{"compound": "BN", "space_group": "F-43m", "system": "recoiling N atom, bonded to 4 B, 184-atom cell at 0 K, kicked about 3° off [-1-1-1], 3° from pointing at a bonded neighbour, on a line that passes 0.1 Å from the B atom 1.6 Å ahead", "method": "r2SCAN molecular dynamics", "remark": "not checked against measurements", "E_stored (relaxed defects, E_PKA = 106 eV) [eV]": 20.23}
{"compound": "GaSb", "space_group": "F-43m", "system": "recoiling Ga atom, bonded to 4 Sb, 144-atom cell at 0 K, kicked along [-1 0.15 0.55], 46° from pointing at a bonded neighbour, on a line that passes 1.2 Å from the Sb atom 4.9 Å ahead, one trajectory after a recoil of 24.8 eV", "method": "RPBE on r2SCAN geometries", "remark": "not checked against measurements; the atoms were still rearranging at a trajectory's end", "stored energy E_stored of the displacement damage after structural relaxation [eV]": 1.26}